Simulation summary

CrBa2O4 (No. 14) / DFT-HSE06 / optical dielectric constant 3.74 / refraction index 1.93 / optical anisotropy Δn 0.078 / reflectance R (hν < E_g) 0.101 / electronic polarizability 13.6 Å³ per formula unit
Fe3B7O14 (No. 9) / DFT-HSE06 / optical dielectric constant 3.14 / refraction index 1.77 / optical anisotropy Δn 0.116 / reflectance R (hν < E_g) 0.077 / electronic polarizability 21.8 Å³ per formula unit